Calculated properties

| Formula | System | Theory | Shortest Nb-Nb internuclear distance in the cluster [Å] | d_min to surface Cu [Å] | Cluster net charge from Bader analysis [e] | Hirshfeld net spin population N↑ − N↓ of the cluster [Bohr magnetons] | Adhesion energy of the cluster to the support, without cluster relaxation energy (positive = attractive) [eV] |
|---|---|---|---|---|---|---|---|
| Nb2/Cu(111) | most stable of the structures adsorbed flat | r²SCAN+rVV10 | 2.13 | 2.52 | 0.90 | 0.0 | 5.65 |